Simulation summary

AlInScLi [#47]
functional: r2SCAN meta-GGA
density: 4.133 g/cm³
mean distance to the nearest neighbour: 2.918 Å
lattice constant a: 3.657 Å
lattice constant b: 4.548 Å
lattice constant c: 4.678 Å
mean distance from the Li site to its 12 nearest neighbours: 3.050 Å